{"formula": "diffusion of Co along the (202̄1)[12̄10] symmetric tilt GB in hcp Ru", "xc": "RPBE", "remark": "the same calculation in r2SCAN missed its lab check", "activation energy for diffusion along [12̄10] (including any defect formation energy) [eV]": 3.02, "activation energy for diffusion along [101̄4̄] (including any defect formation energy) [eV]": 4.02, "activation energy difference relative to bulk diffusion, along the easiest direction [eV]": -1.56, "segregation-corrected activation energy difference, Qgb + E_seg − Q_bulk (easiest direction) [eV]": -1.85}
{"formula": "volume diffusion of F in fcc Rh", "xc": "RPBE", "remark": "the same calculation in r2SCAN missed its lab check", "Q = E_f + Em (E_f = 0 if no defect must form) [eV]": 2.32}
{"formula": "F diffusion along the Σ7 (321)[-111] symmetric tilt grain boundary in bcc Mo", "xc": "PBEsol", "remark": "the same calculation in r2SCAN missed its lab check", "activation energy for diffusion along [1̄11] (including any defect formation energy) [eV]": 0.46, "activation energy for diffusion along [14̄5] (including any defect formation energy) [eV]": 2.61, "activation energy difference relative to bulk diffusion, along the easiest direction [eV]": -0.19, "segregation-corrected activation energy difference, Qgb + E_seg − Q_bulk (easiest direction) [eV]": -2.76}